Calculated properties

Ti$_{4}$Nb$_{9}$ (space group I4/m) by r²SCAN → mass density 7.37 g/cm³, cohesion energy 5.86 eV per atom, DOS(E$_{F}$) 1.475 per eV per atom